First-principles data

cubic CuPd (Pm-3m), slip by 1/2[1-11] on the (110) plane
functional: LDA on r2SCAN geometries
remark: not checked against measurements
unstable stacking energy, atoms relaxed only perpendicular to the fault plane: 503 mJ/m²
γ-surface energy at the full slip vector, atoms relaxed only perpendicular to the slip plane: 162 mJ/m²

stepwise complex formation reaction [AlCl(H2O)5]²⁺ + Cl⁻ ⇌ [AlCl2(H2O)4]⁺ + H2O in aqueous medium
functional: PBE0-D3(BJ)/SMD//B3LYP-D4 with no outer waters
remark: the same calculation in ωB97M-V/SMD missed its lab check; the method's mean absolute error on like measurements is 8.8 log units; a structure keeps a stray imaginary mode
log K for binding at 25 °C: 6.7

an O vacancy near the interface of amorphous SiO2 on amorphous InGaZnO4, 3.1 Å into the amorphous InGaZnO4 from interface 2, total charge 0, reaction: the O vacancy + H2 → 2 H on its cations
functional: RPBE
remark: one path at one site in one model; an end point may not be fully relaxed; more than one step, with one saddle converged; the path dips below its end; not checked against measurements
reverse activation energy: 0.84 eV

substitutional titanium impurity on a host site 2.2 Å below the stepped (211) face of rhodium
functional: BEEF-vdW on rescaled rev-vdW-DF2 geometries
remark: the same calculation in rev-vdW-DF2 missed its lab check on pure metals
ΔE_sub (Ti from Ti(s), Rh to Rh(s)): -2.66 eV
energy change on moving the impurity to this site from an equivalent site 4.5 Å below the surface: -0.45 eV

a-HfO2/a-InGa3Zn2O8 interface with a nearby oxygen vacancy, 0.1 Å into the amorphous HfO2 from interface 2, total charge +2, reaction: H in the O vacancy + H on a nearby anion → the vacancy + H2
functional: HISS
remark: one path at one site in one model; an end point may not be fully relaxed; the end is hardly a minimum; not checked against measurements
reverse activation energy: 0.01 eV

pyrrole adsorbed on bare Ir(111), coverage 0.98 per nm², intact
functional: rev-vdW-DF2
remark: the same calculation in r2SCAN+rVV10 missed its lab check
adsorption energy (negative if bound): -1.74 eV

interstitial H near the interface of Si3N4 on the polar faces of GaN, inside the a-Si3N4 film, 1.8 Å from its boundary with nitrogen-face GaN(000-1) (interface no. 2), bonding partners 1 N at net charge +1, 1 Si at net charge -1
functional: hybrid DFT (HSE06)
remark: one site in one model; the H stays a proton, with its electrons on the stack's own atoms
integrated spin density in charge state 0: 1 Bohr magnetons
closest-neighbor bond length of the H atom, to N, charge state 0: 1.014 Å
partial charge of the hydrogen atom from intrinsic atomic orbitals, charge state 0: 0.30 e
largest Hirshfeld atomic magnetic moment, on Si, in charge state 0: 0.43 Bohr magnetons

non-crystalline In–Ga–Zn oxide with [In]:[Ga]:[Zn] = 2:3:1, In atom (neighbours O at 2.09, 2.14, 2.17, 2.19 and 2.21 Å; nearest metal Ga at 3.12 Å; 2.58 Å from the defect) at an O vacancy (charge +1; the missing O was bonded to 1 In and 2 Ga; nearest metals Ga at 1.9 Å, In at 2.6 Å, Ga at 2.8 Å, In at 3.2 Å and Ga at 3.5 Å)
functional: LAK on r2SCAN geometries
remark: not checked against measurements; a learned potential made the glass; it may ionize in a larger cell; the isotropic part lacks core polarization; this form is never the stable one in HSE06
isotropic ¹¹⁵In HFCC: 280 MHz
A_min(¹¹⁵In) (hyperfine principal value of smallest magnitude): 270 MHz
intermediate-magnitude principal value of the ¹¹⁵In hyperfine tensor: 271 MHz
¹¹⁵In hyperfine interaction along the principal axis of strongest coupling: 299 MHz